hydroxylated α-Al2O3(0001), with 15.3 bridging OH per nm², Cl atom (in Cl3Ti; bonded to Ti; accepting an H bond from O; Cl-Ti 2.27 Å; one of 2 alike) of the adsorbed product of the step O-H* + TiCl4 → O-TiCl3* + HCl, coverage 0.73 per nm² by r²SCAN+rVV10 (remark: the product may have lower forms) -> H···acceptor distance of the hydrogen bond accepted from O 2.32 Å, height along the surface normal, measured from the adsorbate-free slab's topmost heavy atom 2.7 Å